bare (0001) face of ruthenium, reaction 2 SiC4H11O3* → SiC4H12O3* + C4H9 + SiHO3* at a full inhibitor layer of butyltrihydroxysilane (bound by Si(nBu)(OH)3 → SiC4H11O3* + ½ H2; 5.1 per nm²), 1.57 nm² cell; r2SCAN+rVV10 (remark: this method missed its lab check on layers' densities and losses); activation energy (E<sub>act</sub>): 2.64 eV
hydroxylated monoclinic ZrO2(-111), with 4.5 bridging OH per nm², carrying the product of O-H* + Ru(cymene)(chd) → O-Ru(cymene)(chd·H)*, reaction Ru(cymene)(chd·H)* + H2 → RuH(cymene)(chd·H)* + H* (with that H on an atom that held the fragment), 1.33 nm² cell; rev-vdW-DF2//r2SCAN+rVV10 (remark: not checked against measurements; a lower path may exist); activation barrier relative to the adsorbed state: 0.91 eV; TS energy relative to separated reactants: 0.83 eV
bare cubic TaN(100), distorted, reaction HfCpCl3 → C5H4Cl3Hf* + H* (by C-H scission, with the H going to the surface's N; HfCpCl3 = trichloro(cyclopentadienyl)hafnium), 1.54 nm² cell; r2SCAN+rVV10 (remark: this method missed its lab check on barriers; a structure isn't fully relaxed; its electronic state is in doubt; the ideal slab's distortion is peculiar to this cell); activation barrier relative to the adsorbed state: 1.35 eV
H-terminated Si(110) (one H per top-layer Si atom), reaction Si-H* + Si3H8 → Si-SiH2(SiH3)* + SiH4, 1.25 nm² cell; HSE06-D3(BJ)//r2SCAN+rVV10 (remark: r2SCAN+rVV10 missed its lab check on barriers); activation barrier relative to the adsorbed state: 2.39 eV; TS energy relative to separated reactants: 1.89 eV
bare TiN(100) slab, reaction C2H5S* → C2H5* + S* at a full inhibitor layer of diethyl disulfide (bound by Et2S2 → 2 C2H5S*; 2.8 per nm²), 1.78 nm² cell; r2SCAN+rVV10 (remark: this method missed its lab check on layers' densities and losses; a lower path may exist); activation energy (E<sub>act</sub>): 1.93 eV
bare (100) face of copper, reaction C4H9S* → C4H8 + SH* at a full inhibitor layer of butanethiol (bound by BuSH → C4H9S* + ½ H2; 5.9 per nm²), 1.01 nm² cell; r2SCAN+rVV10 (remark: this method missed its lab check on layers' densities and losses); activation energy (E<sub>act</sub>): 1.60 eV; heat of reaction at the DFT energy level (ΔE), to adsorbed products: 1.08 eV; reaction energy after desorption of the gaseous product: 1.21 eV; product desorption energy: 0.13 eV
amorphous Al<sub>2</sub>O<sub>3</sub> surface bearing 7.2 OH groups per nm², reaction C7H5O2* + H* → PhCOOH at a full inhibitor layer of benzoic acid (bound by PhCOOH + OH* → C7H5O2* + H2O; 4.5 per nm²), 1.11 nm² cell; optB88-vdW//r2SCAN+rVV10 (remark: r2SCAN+rVV10 missed its lab check on layers' densities and losses; one patch of a glass that a learned potential made; the saddle may be that of another motion; the slab has a lower form); activation energy (E<sub>act</sub>): 1.20 eV
amorphous SiO2 with 4.1 OH per nm², reaction O-H* + Ir(MeCp)(chd) → O-Ir(chd)* + MeCpH (Ir(MeCp)(chd) = (1,3-cyclohexadiene)(methylcyclopentadienyl)iridium), 1.45 nm² cell; HSE06-D3(BJ)//r2SCAN+rVV10 (remark: r2SCAN+rVV10 missed its lab check on barriers; a lower path may exist; one patch of a glass that a learned potential made; the slab has a lower form); activation barrier relative to the adsorbed state: 2.00 eV; TS energy relative to separated reactants: 0.81 eV